DFT results

Within hybrid DFT (HSE06), a Cu atom occupying a Si lattice site (CuSi) in 4H-SiC (4H polytype, charge -1, spin 1, on the hexagonal site of Si, about C3v symmetry, nucleus: C with 4 Si at 1.88 to 1.90 Å, 4.76 Å from the atom with the most spin, mean of 6 alike) (remark: not fully relaxed) is found to have an isotropic ¹³C hyperfine coupling a of 5.75 MHz, an axial ¹³C hyperfine coupling b (A∥ = a + 2b) of 1.91 MHz, a net spin on the atom (in its Voronoi cell) of 0.033 electrons, a net s spin on the atom (in its PAW sphere) of 0.002 electrons and a net p spin on the atom (in its PAW sphere) of 0.019 electrons.

A H–vacancy defect pair (H_i–V_C) in diamond (C) (charge -1, spin 1, about C3v symmetry, nucleus: C with 4 C at 1.50 to 1.55 Å, 1.5 Å from the atom with the most spin, mean of 6 alike) was studied in r2SCAN on HSE06 geometries (remark: in a test radical the isotropic part was over 25% off the all-electron value), where its isotropic ¹³C hyperfine coupling a equals -6.49 MHz and its axial ¹³C hyperfine coupling b (A∥ = a + 2b) equals 1.12 MHz.